DFT results

CuO$_8$SrW$_2$ (space group P-1) was studied in HSE06, where its calculated gap between filled and empty levels equals 3.130 eV and its largest spin moment on one atom equals 0.766 μB.
As$_3$GaIn$_3$Sb (space group Pmm2) was studied in r²SCAN-L, where its calculated gap between filled and empty levels equals 0.000 eV.
The point defect V$_{Sn}^{×}$ (site 1 of 3) in GeSSe$_7$Sn$_3$ (space group P3m1) (48 atoms/cell) was studied in SCAN+rVV10, where its calculated gap between filled and empty levels equals 0.035 eV.
The point defect F$_{O}$ (site 4 of 4) in GeO$_8$Sn$_3$ (space group Pmmm) (substitution level 1/16) was studied in PBEsol+D3(BJ), where its calculated gap between filled and empty levels equals 0.000 eV.
Within HISS, a neutral Ga-on-Bi antisite in Ga2BiSbO8 (space group Cmmm) (48-atom cell) is found to have a calculated gap between filled and empty levels of 2.778 eV, a net spin moment of the cell of 2 μB and a largest spin moment on one atom of 0.847 μB.
Within LDA, the point defect In$_{Ge}$ (site 7 of 9) in Ge$_9$SiSn$_2$ (space group P3m1) (substitution level 1/36) is found to have a calculated gap between filled and empty levels of 0.000 eV.
Within r²SCAN0, Sb substituting for Cd (site 2 of 6) in Cd3ZnS3Te (space group P1) (1 in 12) is found to have a calculated gap between filled and empty levels of 1.563 eV, a net spin moment of the cell of 1 μB and a largest spin moment on one atom of 0.334 μB.
Within r²SCAN+rVV10, the point defect Si$_{S}$ in orthorhombic GeS (space group Pnma) (25% Si substitution) is found to have a calculated gap between filled and empty levels of 0.000 eV.
A neutral Si vacancy (site 5 of 6) in SnSi3 (space group P1) (32-atom cell) was studied in mBEEF, where its calculated gap between filled and empty levels equals 0.000 eV.
Within LAK, the point defect Y$_{W}$ in hexagonal Si$_2$W (space group P6$_2$22) (substitution level 1/9) is found to have a calculated gap between filled and empty levels of 0.000 eV.
Within DD-r²SCANH, the point defect H$_{i}^{×}$ in Ag$_2$AlF$_6$Na (space group R-3) (30 atoms/cell) is found to have a calculated gap between filled and empty levels of 4.103 eV, a net spin moment of the cell of 1 μB and a largest spin moment on one atom of 0.212 μB.
Within PBEsol, a neutral Pb vacancy (site 1 of 2) in PbSnSe2 (space group P-1) (24-atom cell) is found to have a calculated gap between filled and empty levels of 0.000 eV.
Within r²SCAN+D3(BJ), the point defect P$_{Se}$ (site 3 of 4) in S$_6$Se$_4$Sn$_5$ (space group Cm) (substitution level 1/8) is found to have a calculated gap between filled and empty levels of 0.000 eV.
The point defect Sb$_{S}$ (site 2 of 4) in wurtz-kesterite Ag$_2$S$_4$SiZn (substitution level 1/16) was studied in PBEsol+D3(BJ), where its calculated gap between filled and empty levels equals 0.215 eV.
Ga$_4$In$_2$P$_3$Sb$_3$ (space group P3m1) was studied in HSE06, where its calculated gap between filled and empty levels equals 0.066 eV.
Within B1WC, the point defect Pd$_{Si}$ in S$_2$Si (space group P2$_1$/c) (substitution level 1/12) is found to have a calculated gap between filled and empty levels of 1.659 eV.
The point defect V$_{Sb}^{×}$ (site 5 of 6) in Al$_5$InSb$_6$ (space group Pm) (24 atoms/cell) was studied in HSE06, where its calculated gap between filled and empty levels equals 0.000 eV.
Within PBEsol+D3(BJ), a neutral P vacancy (site 2 of 4) in GaAl4P4Sb (space group Cm) (30-atom cell) is found to have a calculated gap between filled and empty levels of 0.000 eV.
Within WC, the point defect Y$_{Lu}$ in double perovskite BiLuO$_6$Sr$_2$ (substitution level 1/4) is found to have a calculated gap between filled and empty levels of 1.965 eV.
Cd$_2$S$_3$TeZn$_2$ (space group R3m) was studied in r2SCAN, where its calculated gap between filled and empty levels equals 0.076 eV.
A neutral Sn vacancy in Sc2ZnSnN4 (space group Pm) (32-atom cell) was studied in HSE06, where its calculated gap between filled and empty levels equals 0.771 eV and its largest spin moment on one atom equals 0.700 μB.
A neutral H vacancy in KPO2H2 (space group C2/c) (24-atom cell) was studied in LDA, where its calculated gap between filled and empty levels equals 0.923 eV.
Within r2SCAN, the point defect V$_{In}^{×}$ (next to 2 As, 1 P and 1 Sb) in As$_6$In$_8$PSb (space group Pmm2) (32 atoms/cell) is found to have a calculated gap between filled and empty levels of 0.000 eV.
A neutral P vacancy (site 2 of 5) in SbP5 (space group Cm) (60-atom cell) was studied in rVV10, where its calculated gap between filled and empty levels equals 0.000 eV.
Within r²SCAN+D3(BJ), the point defect Se$_{Mo}^{×}$ (next to 3 S and 3 Te) in Mo$_2$S$_2$SeTe (space group P3m1) (24 atoms/cell) is found to have a calculated gap between filled and empty levels of 0.000 eV.
Within PBEsol, neutral interstitial vanadium in AsO$_6$PbV (space group P312) (27 atoms/cell) is found to have a calculated gap between filled and empty levels of 0.000 eV.
Within optB88-vdW, the point defect Au$_{P}$ in Ag$_3$PSe$_4$ (space group Pmn2$_1$) (substitution level 1/4) is found to have a calculated gap between filled and empty levels of 0.000 eV.
Co incorporated on the Hg sublattice (Co$_\text{Hg}$) in tetragonal SnHgCu$_{2}$Te$_{4}$ (space group I$\bar{4}$2m) (site fraction 1/4) was studied in HSE06, where its calculated gap between filled and empty levels equals 0.193 eV, its net spin moment of the cell equals 3 μB and its largest spin moment on one atom equals 2.530 μB.
A neutral Ga vacancy (next to 3 N) in Ga3Al5N4P4 (space group Pm) (32-atom cell) was studied in PBEsol, where its calculated gap between filled and empty levels equals 0.000 eV.
Within PBEsol, the point defect Pb$_{P}$ (next to 3 P and 1 Ru) in alpha-P$_4$Ru (space group P2$_1$/c) (substitution level 1/24) is found to have a calculated gap between filled and empty levels of 0.000 eV.
A neutral Sb vacancy (site 2 of 2) in InAl4As3Sb2 (space group Cm) (30-atom cell) was studied in HSE06, where its calculated gap between filled and empty levels equals 0.000 eV.
The point defect Pb$_{Tl}$ in Cs$_2$Se$_4$TlV (space group I-42m) (substitution level 1/4) was studied in HSE06, where its calculated gap between filled and empty levels equals 1.020 eV, its net spin moment of the cell equals 1 μB and its largest spin moment on one atom equals 0.866 μB.